DFT results

GeSe2 (space group #43), +1.2% biaxial strain in the (100) plane by r²SCAN → lattice parameter a 12.34 angstrom, unit-cell edge length b 24.16 angstrom, length of lattice vector c 7.469 angstrom, crystal density 4.127 g/cc, avg. NN distance r_NN 2.370 angstrom, smallest first-neighbour distance of selenium 2.365 angstrom [experimental value: unstrained GeSe2 (layered, α-GeS2 type, P21/c): density 4.39 g/cm³]
Li3Zn (space group Fm-3m) by GGA-PBEsol → volume 16 Å3/atom
In3GaSe4 (space group #156), -2.4% uniaxial strain along [11-20] by GLLB-SC → computed smallest direct gap 1.178 eV
CoGe2 (space group #12) by DFT-LDA → N(E) within ~0.2 eV of E_F 0.503 states/eV per atom
Cs3RbK2Sb2 (space group #156) by HSEsol → computed energy gap 0.7 eV
SiGe3N4O2 (space group P1), +4.5% biaxial strain in the (001) plane, other dimensions held by r²SCAN → orientationally averaged effective hole mass (harmonic average) 3.719 mₑ, average in-plane stress (σ_xx + σ_yy)/2 (tensile > 0) 11.96 GPa
Ag3Pd2Sn (space group #5), at 7.5 GPa by HSE → N(E) within ~0.2 eV of E_F 0.269 states/eV per atom
MnRhNiGa (space group #47) by r²SCAN → bulk modulus B_0 177 GPa
Pd2Co3In2 (space group #12) by MACE-MPA-0 (machine-learned potential) (remark: without LO-TO splitting) → highest Γ-point phonon frequency 213 cm⁻¹
La2Ir5PtCd (space group #8), at 5 GPa by GGA-PBEsol → N(E) within ~0.2 eV of E_F 0.897 states/eV per atom
Rh6Al5Ga3 (space group #6) by HSE03 → N(E) within ~0.4 eV of E_F 0.374 states/eV per atom
MgScPt4Si2 (space group #38) by optB88-vdW (remark: doubtful: it includes the strain energy of another functional's geometry) → E_f -0.9 eV/atom